Computed values

Compound & Space group & Case & Method & Remark & Result \\
\hline
amorphous indium gallium oxide (In:Ga = 1:2 in atomic ratio) with interstitial oxygen & - & at a site where it rests at charge 0 as a peroxide ion, with O bonded to Ga at 1.90 Å, Ga at 1.97 Å, and O bonded to In at 2.15 Å, In at 2.26 Å, Fermi level at the conduction band minimum, against ½O2 & HSE06 (relaxed in HSE06) & a learned potential made the glass; not checked against measurements, and a related check on crystals missed; one site in one model & energy required to form the defect in charge state 0 1.13 eV; energy required to form the defect in charge state -1 0.16 eV; energy required to form the defect in charge state -2 -1.45 eV \\
C & Fd-3m & Cu on C's site, net spin 2 μB at charge -1 and 1 μB at charge -2 & DFT (r2SCAN) & the carrier changes its orbital on the way; from an extrapolated curve; such barriers missed their lab check, and real ones can be far lower & classical electron trapping barrier from configuration-coordinate potential energy curves, defect charge -1 before capture 0.76 eV \\